Relaxed structures from a DFT study of the aqueous cleavage of the Si-O bond of SiF-O at a bridgehead of the cage Si(OSiH2O)3SiH (a cluster model of SiO2) by HF; 3 further explicit waters

They can include metastable forms and fragments. Learned potentials proposed many of the starting structures.

The reactants' complex (2 F, 14 H, 9 O and 5 Si atoms, singlet), relaxed in B3LYP-D4 in a continuum of water:
30
pbc="F F F"
F 2.784 -0.064 -0.342
Si 1.269 -0.451 -0.63
O 1.24 -1.621 -1.742
Si 0.271 -2.531 -2.724
O -1.291 -2.165 -2.37
Si -2.289 -1.282 -1.423
O -1.905 -1.569 0.137
Si -0.761 -1.718 1.299
O 0.632 -0.986 0.763
O -2.046 0.301 -1.742
Si -0.874 1.447 -1.867
O 0.499 0.858 -1.165
F 2.276 3.416 0.2
O 1.067 2.386 2.035
O 2.233 0.095 2.997
O -1.499 1.609 1.456
H 0.547 -2.175 -4.125
H 0.52 -3.953 -2.434
H -3.681 -1.638 -1.678
H -1.196 -1.045 2.531
H -0.469 -3.147 1.507
H -0.593 1.688 -3.294
H -1.292 2.668 -1.165
H 1.764 2.963 0.946
H 0.149 2.099 1.804
H 1.523 1.583 2.389
H 1.89 -0.509 2.315
H 3.198 0.052 2.906
H -1.944 1.325 2.27
H -2.02 2.366 1.146

The products' complex (2 F, 14 H, 9 O and 5 Si atoms, singlet), relaxed in B3LYP-D4 in a continuum of water:
30
pbc="F F F"
F -1.575 3.564 0.616
Si -1.017 2.092 0.352
O 0.055 2.157 -0.824
Si 1.522 2.012 -1.556
O 2.635 1.557 -0.45
Si 3.04 0.53 0.752
O 2.098 0.847 2.046
Si 0.618 0.801 2.738
O -0.48 1.498 1.728
O 2.801 -1.008 0.266
Si 1.557 -2.006 -0.158
O 0.178 -1.12 -0.231
F -2.295 1.275 -0.129
O -3.513 -1.517 -1.258
O -1.164 -0.827 -2.455
O -2.154 -1.758 1.127
H 1.404 0.985 -2.606
H 1.903 3.332 -2.083
H 4.443 0.726 1.107
H 0.66 1.598 3.975
H 0.211 -0.596 2.967
H 1.421 -3.022 0.904
H 1.867 -2.606 -1.472
H -1.278 -1.501 0.758
H -3.856 -2.387 -1.512
H -2.071 -1.055 -2.123
H -0.289 -0.969 -1.113
H -1.222 0.092 -2.757
H -2.38 -1.05 1.749
H -3.118 -1.644 -0.359

An intermediate (2 F, 14 H, 9 O and 5 Si atoms, singlet), relaxed in B3LYP-D4 in a continuum of water:
30
pbc="F F F"
F 0.293 -3.377 1.019
Si 0.127 -1.767 0.798
O -0.832 -0.898 1.85
Si -1.577 0.542 1.966
O -0.575 1.688 1.288
Si 1.057 1.933 1.371
O 1.642 1.06 2.617
Si 1.997 -0.53 2.955
O 1.575 -1.468 1.704
O 1.708 1.418 -0.032
Si 1.869 0.059 -0.956
O 0.706 -1.02 -0.571
F -1.32 -2.167 -0.14
O -2.003 -0.582 -2.042
O -1.507 1.851 -1.421
O -0.461 -1.148 -4.011
H -1.788 0.846 3.393
H -2.833 0.587 1.195
H 1.337 3.355 1.556
H 1.27 -0.869 4.197
H 3.457 -0.631 3.157
H 3.221 -0.493 -0.739
H 1.67 0.448 -2.366
H -1.74 -1.193 -1.289
H -1.815 0.391 -1.758
H -1.393 -0.796 -2.839
H -2.293 2.413 -1.508
H -1.221 1.945 -0.489
H -0.884 -1.034 -4.878
H 0.313 -0.561 -4.027

An intermediate (2 F, 14 H, 9 O and 5 Si atoms, singlet), relaxed in B3LYP-D4 in a continuum of water:
30
pbc="F F F"
F -0.995 2.136 0.611
Si -1.15 0.539 0.411
O -0.034 -0.449 1.113
Si 1 -1.655 0.667
O 0.298 -2.578 -0.494
Si -0.477 -2.595 -1.931
O -2.091 -2.54 -1.663
Si -3.1 -1.361 -1.102
O -2.141 -0.077 -0.737
O -0.034 -1.261 -2.769
Si 0.011 0.376 -2.677
O 0.131 0.818 -1.066
F -2.236 0.426 1.662
O 0.583 0.812 3.639
O 1.993 2.711 2.24
O 2.187 2.012 -0.327
H 1.229 -2.493 1.855
H 2.25 -1.075 0.14
H -0.141 -3.802 -2.679
H -3.801 -1.863 0.094
H -4.022 -0.954 -2.175
H -1.209 0.943 -3.269
H 1.243 0.858 -3.324
H 1.121 0.273 4.239
H 1.492 2.046 2.775
H 0.322 0.207 2.919
H 2.948 1.412 -0.377
H 1.499 3.539 2.339
H 1.014 1.326 -0.756
H 2.109 2.269 0.639
